defective CaTiO3 in the perovskite structure with 1 Ca vacancy and 2 Ti-site Nb per 8 f.u., most stable configuration found, fully relaxed, P1 symmetry, pseudocubic a ≤ b ≤ c / r²SCAN+rVV10 (remark: not checked against measurements; the perovskite cell's tilts and polarity may come from its cation order) / ⟨B–X–B⟩ angle (B = octahedral cation, X = bridging anion): 154.1 ° / largest absolute difference between a cell angle and 90°: 1.1 °
perovskite-phase CaTiO3 with Pb occupying 1 of the Ca sites in 8 formula units, zero-stress equilibrium, Pm structure, pseudocubic a ≤ b ≤ c / r²SCAN+rVV10 (remark: not checked against measurements; the perovskite cell's tilts and polarity may come from its cation order) / ⟨B–X–B⟩ angle (B = octahedral cation, X = bridging anion): 156.0 ° / largest absolute difference between a cell angle and 90°: 0.7 °